Calculated properties

An O atom (bonded to 2 Ga and 2 Zn; 3.22 Å from the defect) at an O vacancy (charge +2; the missing O was bonded to 2 In, 1 Ga and 1 Zn; nearest metals In at 2.3 Å, Zn at 2.4 Å, In at 2.4 Å, Ga at 2.7 Å and Zn at 3.2 Å) in amorphous InGaZnO4 quenched at 3 K/ps was studied in r2SCAN (remark: not checked against measurements; a learned potential made the glass; without the cell's charged background, about 0.2 eV higher per unit of positive charge; with the core hole its sign may differ), where its O 1s BE shift (initial state only) vs. mean O BE of the defect-free film equals 0.86 eV and its initial-state O 1s core-level binding energy shift relative to the same atom in the defect-free structure equals 0.44 eV.